Q: What does rev-vdW-DF2 give for Mo in place of one Si atom 0.6 Å below the Si-terminated hexagonal MoSi2(10-11) surface (remark: this method missed its lab check on pure metals)?
A: The Mo-for-Si substitution energy vs. solid molybdenum and silicon is 1.68 eV and the segregation energy relative to the equivalent site 4.5 Å below the surface (negative if this site is favored) is -0.57 eV.

Task: estimate the BEEF-vdW on rescaled rev-vdW-DF2 geometries result for substitutional S at the Cu site 3.5 Å below the Al-terminated θ-CuAl<sub>2</sub>(001) surface (relaxed S position: off-site) (remark: the same calculation in rev-vdW-DF2 missed its lab check on pure metals; a host atom moved far off its site).
Answer: S-for-Cu substitutional energy with μ(S) = E(H<sub>2</sub>S, gas) − E(H<sub>2</sub>, gas) and μ(Cu) = E(solid Cu) per atom 1.44 eV

Task: estimate the rev-vdW-DF2 result for Br in place of one Rh atom 0.5 Å below the Si-terminated MnP-type RhSi(011) surface (axes b < a < c, Br relaxes off the site) (remark: this method missed its lab check on pure metals; metastable, as the impurity lies lower away from the site).
Answer: Br-for-Rh substitutional energy with μ(Br) = E(HBr, gas) − ½E(H<sub>2</sub>, gas) and μ(Rh) = E(solid Rh) per atom 0.74 eV

Task: estimate the RPBE on rescaled rev-vdW-DF2 geometries result for Si-terminated IrSi(011) with one Ir atom 3.5 Å below the surface replaced by I (cell edges b₀ < a₀ < c₀) (remark: the same calculation in rev-vdW-DF2 missed its lab check on pure metals; a whole plane shifted sideways, so it may depend on the slab's size; metastable, as a structure with a displaced host atom lies lower).
Answer: I-for-Ir substitutional energy with μ(I) = E(HI, gas) − ½E(H<sub>2</sub>, gas) and μ(Ir) = E(solid Ir) per atom 4.99 eV

Task: estimate the rev-vdW-DF2 result for Ge in place of one Al atom in the top plane of the Al/Sc-terminated Al3Sc(111) surface (remark: this method missed its lab check on pure metals).
Answer: Ge-for-Al substitution energy vs. solid germanium and aluminum -0.50 eV and segregation energy relative to the equivalent site 4.9 Å below the surface (negative if this site is favored) -0.50 eV

Q: What does RPBE on rescaled rev-vdW-DF2 geometries give for Cu-substituted Al<sub>3</sub>Ta(110) (Al-terminated, one Al → Cu, site depth 4.0 Å) (remark: the same calculation in rev-vdW-DF2 missed its lab check on pure metals)?
A: The Cu-for-Al substitution energy vs. solid copper and aluminum is 0.60 eV.

Task: estimate the r²SCAN+rVV10 on rescaled rev-vdW-DF2 geometries result for the CoSi(100) slab with one Ta atom substituted at the Co site 0.9 Å below its Co/Si-terminated surface (remark: the same calculation in rev-vdW-DF2 missed its lab check on pure metals; the slab may have a lower magnetic state; the clean slab may be magnetic).
Answer: ΔE for host + Ta(s) → host with Ta replacing one Co + Co(s, ferromagnetic) 0.83 eV

Task: estimate the r²SCAN+rVV10 on rescaled rev-vdW-DF2 geometries result for N_Al in the outermost atomic layer of Al(111) (relaxed N position: off-site) (remark: the same calculation in rev-vdW-DF2 missed its lab check on pure metals; in this small cell a structure with slid planes lies lower).
Answer: formation energy of substitutional N at the Al site relative to NH<sub>3</sub>(g) − 3/2 H<sub>2</sub>(g) and Al(s) 1.19 eV and segregation energy relative to the equivalent site 4.7 Å below the surface (negative if this site is favored) 0.05 eV

Q: What does rev-vdW-DF2 give for titanium substituted for one ruthenium atom 0.2 Å beneath the CsCl-type RuSi(110) surface terminated by both ruthenium and silicon (remark: this method missed its lab check on pure metals)?
A: The Ti-for-Ru substitution energy vs. solid titanium and ruthenium is -0.16 eV and the segregation energy relative to the equivalent site 4.2 Å below the surface (negative if this site is favored) is -1.06 eV.

Q: What does BEEF-vdW on rescaled rev-vdW-DF2 geometries give for Hf substituting for one Al atom at a depth of 5.5 Å in Al-terminated γ-TiAl(110) ((hkl) based on the 4-atom cell) (remark: the same calculation in rev-vdW-DF2 missed its lab check on pure metals)?
A: The Hf-for-Al substitution energy vs. solid hafnium and aluminum is 1.43 eV.

Q: What does BEEF-vdW on rescaled rev-vdW-DF2 geometries give for a single In-for-Al substitution in the surface plane of RhAl(110) with mixed Al/Rh termination (remark: the same calculation in rev-vdW-DF2 missed its lab check on pure metals)?
A: The formation energy of substitutional In at the Al site relative to InH<sub>3</sub>(g) − 3/2 H<sub>2</sub>(g) and Al(s) is -1.69 eV and the segregation energy relative to the equivalent site 4.3 Å below the surface (negative if this site is favored) is -1.68 eV.

Task: estimate the BEEF-vdW on rescaled rev-vdW-DF2 geometries result for Ta in place of one Pd atom 4.5 Å below the Pd(111) surface (remark: the same calculation in rev-vdW-DF2 missed its lab check on pure metals).
Answer: Ta-for-Pd substitution energy vs. solid tantalum and palladium -2.93 eV

Task: estimate the RPBE on rescaled rev-vdW-DF2 geometries result for Ni-substituted TaSi<sub>2</sub>(10-12) (Si-terminated, one Si → Ni, site depth 1.9 Å) (remark: the same calculation in rev-vdW-DF2 missed its lab check on pure metals).
Answer: substitutional formation energy referenced to ferromagnetic solid Ni and to solid Si 0.81 eV and segregation energy relative to the equivalent site 4.2 Å below the surface (negative if this site is favored) -0.15 eV

Task: estimate the RPBE on rescaled rev-vdW-DF2 geometries result for Cl substituting for one Ti atom at a depth of 4.5 Å in Ti(0001) (relaxed Cl position: off-site) (remark: the same calculation in rev-vdW-DF2 missed its lab check on pure metals; magnetic, but relaxed without spin; a whole plane shifted sideways, so it may depend on the slab's size).
Answer: Cl-for-Ti substitutional energy with μ(Cl) = E(HCl, gas) − ½E(H<sub>2</sub>, gas) and μ(Ti) = E(solid Ti) per atom 1.57 eV

Q: What does r²SCAN+rVV10 on rescaled rev-vdW-DF2 geometries give for substitutional Ti at a lattice site 0.7 Å below the stepped Ir(211) surface (remark: the same calculation in rev-vdW-DF2 missed its lab check on pure metals)?
A: The Ti-for-Ir substitution energy vs. solid titanium and iridium is -2.90 eV and the segregation energy relative to the equivalent site 4.6 Å below the surface (negative if this site is favored) is -0.19 eV.

Task: estimate the RPBE on rescaled rev-vdW-DF2 geometries result for C_Ru in RuAl(110) (Al/Ru-terminated, site depth 4.2 Å) (relaxed C position: off-site) (remark: the same calculation in rev-vdW-DF2 missed its lab check on pure metals).
Answer: ΔE<sub>f</sub>(C_Ru) vs. CH<sub>4</sub>(g) − 2 H<sub>2</sub>(g) and solid Ru 4.22 eV

Q: What does RPBE on rescaled rev-vdW-DF2 geometries give for the CoSi<sub>2</sub>(110) slab with one C atom substituted at the Co site 3.8 Å below its Co/Si-terminated surface (remark: the same calculation in rev-vdW-DF2 missed its lab check on pure metals)?
A: The substitution energy with C referenced to gas-phase CH<sub>4</sub> minus 2 H<sub>2</sub> and Co to ferromagnetic bulk Co is 4.54 eV.

Task: estimate the r²SCAN+rVV10 on rescaled rev-vdW-DF2 geometries result for a single Ga-for-Al substitution in the surface plane of NiAl(110) with mixed Al/Ni termination (remark: the same calculation in rev-vdW-DF2 missed its lab check on pure metals).
Answer: formation energy of substitutional Ga at the Al site relative to GaH<sub>3</sub>(g) − 3/2 H<sub>2</sub>(g) and Al(s) -1.34 eV and segregation energy relative to the equivalent site 4.2 Å below the surface (negative if this site is favored) -0.35 eV

Q: What does r²SCAN+rVV10 on rescaled rev-vdW-DF2 geometries give for F in place of one Si atom 5.1 Å below the Si-terminated C49-TiSi2(021) surface (axes a < c < b) (remark: the same calculation in rev-vdW-DF2 missed its lab check on pure metals; the real surface would probably be partly covered by its own adatoms)?
A: The F-for-Si substitutional energy with μ(F) = E(HF, gas) − ½E(H<sub>2</sub>, gas) and μ(Si) = E(solid Si) per atom is 2.08 eV.

Task: estimate the BEEF-vdW on rescaled rev-vdW-DF2 geometries result for B substituting for one Rh atom at a depth of 3.7 Å in Rh(100) (relaxed B position: off-site) (remark: the same calculation in rev-vdW-DF2 missed its lab check on pure metals).
Answer: formation energy of substitutional B at the Rh site relative to BH<sub>3</sub>(g) − 3/2 H<sub>2</sub>(g) and Rh(s) 0.33 eV

Task: estimate the r²SCAN+rVV10 on rescaled rev-vdW-DF2 geometries result for one tin atom incorporated on the silicon sublattice in the outermost plane of the silicon-terminated (111) face of NiSi<sub>2</sub> (remark: the same calculation in rev-vdW-DF2 missed its lab check on pure metals).
Answer: substitutional defect formation energy with chemical potentials from solid α-Sn and solid Si -0.22 eV and segregation energy relative to the equivalent site 4.6 Å below the surface (negative if this site is favored) -1.62 eV

Task: estimate the r²SCAN+rVV10 on rescaled rev-vdW-DF2 geometries result for C substituting for one W atom at a depth of 4.4 Å in W(110) (relaxed C position: off-site) (remark: the same calculation in rev-vdW-DF2 missed its lab check on pure metals).
Answer: ΔE<sub>f</sub>(C_W) vs. CH<sub>4</sub>(g) − 2 H<sub>2</sub>(g) and solid W 4.72 eV

Q: What does RPBE on rescaled rev-vdW-DF2 geometries give for P in place of one Nb atom 1.2 Å below the Si-terminated NbSi2(10-12) surface (P relaxes off the site) (remark: the same calculation in rev-vdW-DF2 missed its lab check on pure metals)?
A: The formation energy of substitutional P at the Nb site relative to PH<sub>3</sub>(g) − 3/2 H<sub>2</sub>(g) and Nb(s) is 2.06 eV.

Q: What does DFT (r2SCAN) give for amorphous W<sub>2</sub>N with one W atom replaced by Si (avg. over sites) (remark: not checked against measurements; a learned potential made the glass)?
A: The formation energy of the substitutional atom, bulk Si and W references is -0.73 eV.

Task: estimate the r²SCAN+rVV10 on rescaled rev-vdW-DF2 geometries result for F_Mo in Mo<sub>3</sub>Si(110) (Si-terminated, site depth 1.5 Å) (relaxed F position: off-site) (remark: the same calculation in rev-vdW-DF2 missed its lab check on pure metals; metastable, as the impurity lies lower away from the site).
Answer: F-for-Mo substitutional energy with μ(F) = E(HF, gas) − ½E(H<sub>2</sub>, gas) and μ(Mo) = E(solid Mo) per atom 2.17 eV and segregation energy relative to the equivalent site 4.1 Å below the surface (negative if this site is favored) -1.31 eV

Task: estimate the BEEF-vdW on rescaled rev-vdW-DF2 geometries result for a substitutional Cl atom in the topmost atomic layer of the stepped Ru(10-15) surface (relaxed Cl position: off-site) (remark: the same calculation in rev-vdW-DF2 missed its lab check on pure metals).
Answer: Cl-for-Ru substitutional energy with μ(Cl) = E(HCl, gas) − ½E(H<sub>2</sub>, gas) and μ(Ru) = E(solid Ru) per atom -1.15 eV and segregation energy relative to the equivalent site 3.9 Å below the surface (negative if this site is favored) -5.55 eV

Task: estimate the rev-vdW-DF2 result for N in place of one Ti atom 3.1 Å below the Si/Ti-terminated TiSi(210) surface (axes b < c < a, N relaxes off the site) (remark: this method missed its lab check on pure metals).
Answer: formation energy of substitutional N at the Ti site relative to NH<sub>3</sub>(g) − 3/2 H<sub>2</sub>(g) and Ti(s) 3.04 eV and segregation energy relative to the equivalent site 5.1 Å below the surface (negative if this site is favored) -0.66 eV

Q: What does BEEF-vdW on rescaled rev-vdW-DF2 geometries give for Ni substituting for one Pt atom at a depth of 2.3 Å in Pt(111) (remark: the same calculation in rev-vdW-DF2 missed its lab check on pure metals; magnetic, but relaxed without spin)?
A: The substitutional formation energy referenced to ferromagnetic solid Ni and to solid Pt is -0.20 eV.

Task: estimate the BEEF-vdW on rescaled rev-vdW-DF2 geometries result for a single F impurity on a subsurface Ni site 2.0 Å deep in ferromagnetic Ni(111) (remark: the same calculation in rev-vdW-DF2 missed its lab check on pure metals).
Answer: energy to replace nickel with fluorine, using ferromagnetic solid nickel and gas-phase HF minus ½ H<sub>2</sub> as reservoirs 2.80 eV and segregation energy relative to the equivalent site 4.0 Å below the surface (negative if this site is favored) -0.13 eV

Task: estimate the DFT (r2SCAN) result for amorphous Ru<sub>37</sub>Ta<sub>37</sub>N<sub>26</sub> with one Ta atom replaced by Ru (avg. over sites) (remark: not checked against measurements; a learned potential made the glass; only 2 sites gave a value).
Answer: formation energy of the substitutional atom, bulk Ru and Ta references 2.33 eV

Task: estimate the BEEF-vdW on rescaled rev-vdW-DF2 geometries result for Ti in place of one Co atom 2.1 Å below the Al/Co-terminated CoAl(110) surface (remark: the same calculation in rev-vdW-DF2 missed its lab check on pure metals).
Answer: ΔE for host + Ti(s) → host with Ti replacing one Co + Co(s, ferromagnetic) 0.53 eV and segregation energy relative to the equivalent site 4.1 Å below the surface (negative if this site is favored) -1.11 eV

Q: What does BEEF-vdW on rescaled rev-vdW-DF2 geometries give for Ru in place of one Si atom 2.5 Å below the Si-terminated tetragonal WSi2(112) surface (remark: the same calculation in rev-vdW-DF2 missed its lab check on pure metals)?
A: The Ru-for-Si substitution energy vs. solid ruthenium and silicon is 1.79 eV and the segregation energy relative to the equivalent site 4.4 Å below the surface (negative if this site is favored) is -0.60 eV.